First-principles data

* Sr2GaAl7 (space group P-4m2): SevenNet-0 (machine-learned potential) (remark: without LO-TO splitting) highest zone-center phonon 307 cm-1
* chalcopyrite CuInTe2, -0.5% (110) biaxial strain: DFT-r2SCAN (remark: without LO-TO splitting) highest zone-center phonon 172 cm-1
* Ga2TaTi4V (space group I4/mmm), ε_biax = +2% in the (001) plane, all other strains zero: DFT-r2SCAN (remark: without LO-TO splitting) highest zone-center phonon 263 cm-1
* HgCu2Bi (space group Pmmn): DFT-PBEsol (remark: without LO-TO splitting) highest zone-center phonon 215 cm-1
* S4Se2TeZn7 (space group Cm): DFT-PBEsol (remark: without LO-TO splitting) highest zone-center phonon 324 cm-1
* Nb2Ru (space group P-3m1), under 2 GPa: DFT-HSE06 (remark: without LO-TO splitting) highest zone-center phonon 259 cm-1
* CaInLiZr (space group F-43m): BEEF-vdW (remark: without LO-TO splitting) highest zone-center phonon 203 cm-1
* AsBi2In4P (space group P-42m): DFT-PBEsol (remark: without LO-TO splitting) highest zone-center phonon 267 cm-1